DFT results

crystal, theory, mean electron mass [m_e]
half-Heusler HfCoBi, r2SCAN+rVV10, 1.37